Computed values

According to r2SCAN, Ba2IrAgN (P4/mmm, no. 123) has a unit-cell edge length a of 5.802 angstrom, a c of 3.775 angstrom, a theoretical density of 7.694 g/cm³, an average distance from each atom to its closest neighbor of 2.608 angstrom and a mean interatomic distance between barium and its 2 nearest neighbouring atoms of 2.901 angstrom.